thermal ALD of TaN on N-terminated ε-TaN(10-11) from TaCl5, then (CH3)3CNH2 (doses: 10 Pa for 2 s then 100 Pa for 10 s, with 5 s purges) was studied in a mean-field microkinetic model on r2SCAN+rVV10//rev-vdW-DF2 (worse than guessing on published processes) (remark: this model missed its lab check; the model lacks some of a nitride's states, so a lack of growth may be false; no growth of TaN; that may be false, as this functional puts deposition too far uphill), where its net areal density of N atoms added per cycle at 100 °C equals 0.00 atoms/nm², its net areal density of Ta atoms added per cycle at 100 °C equals 0.00 atoms/nm², its net areal density of N atoms added per cycle at 200 °C equals 0.00 atoms/nm², its net areal density of Ta atoms added per cycle at 200 °C equals 0.00 atoms/nm², its net areal density of N atoms added per cycle at 300 °C equals 0.00 atoms/nm² and its net areal density of Ta atoms added per cycle at 300 °C equals 0.00 atoms/nm².